{"compound": "baddeleyite-type hafnium(IV) oxide", "system": "interstitial O complexed with a Sn substitutional on Hf, charge +1, spin 1/2, about C1 symmetry, nucleus: O with 1 Sn at 2.05 Å and 2 Hf at 2.07 to 2.15 Å, 3.3 Å from the atom with the most spin", "method": "HSE06", "principal ¹⁷O hyperfine value (smallest in size) [MHz]": -1.71, "principal ¹⁷O hyperfine value (middle in size) [MHz]": -1.90, "principal ¹⁷O hyperfine value (largest in size) [MHz]": -8.34, "core-polarization part of the isotropic ¹⁷O hyperfine coupling [MHz]": 1.62}